DFT results

LiMgN (lithium magnesium nitride) [F-43m], (110)-oriented surface, 3.5 Å film / GGA-PBEsol / electron affinity: 2.29 eV
(0001) TiZn6 surface [R-3m], 13.8 Å film / r²SCAN / E_surf: 1.18 J m-2
TlSbO3 [R-3], F_O, 1 in 18 / r²SCANh / calculated gap between the highest occupied and lowest unoccupied levels: 1.591 eV / total spin moment m_s of the cell: 1 Bohr magnetons / highest spin moment of any atom: 0.153 Bohr magnetons
(100) Ni7GaAs2 surface [I4/mmm], 3.6 Å film / r²SCAN+rVV10 (remark: doubtful: the cells may differ in a second way, such as a distortion that only some of them made, so their differences needn't come from the stated change) / mean density of states in a window of roughly ±0.2 eV centred on E_F: 0.926 states/eV per atom
CoPt3Al4 [Im-3m] / PET-OMat-S (machine-learned potential) / Hill shear modulus: 45.60 GPa / isotropic Young's modulus in the Voigt–Reuss–Hill (VRH) scheme: 125.8 GPa / highest Γ-point phonon frequency of the simulation cell: 307.8 cm^-1 / CoAl–PtAl mixing energy (Pm-3m endmembers as reference): 19.50 meV atom⁻¹ / Hill-averaged Poisson ratio: 0.380 / longitudinal wave speed c_L in a polycrystal: 4.613 km s⁻¹
rhombohedral molybdenum diboride, Ag_Mo, 1 in 8 / TM / mean density of states in a window of roughly ±0.4 eV centred on E_F: 0.319 states/eV per atom
Sc4InGeC2 [P-6m2], neutral In_Sc (site 1 of 2), 32-atom cell / GGA-PBEsol / mean density of states in a window of roughly ±0.4 eV centred on E_F: 0.432 states/eV per atom
NbAu2 [P6/mmm], Zr substituting for Au, 3.12% Zr / r²SCAN / mean density of states in a window of roughly ±0.4 eV centred on E_F: 0.464 states/eV per atom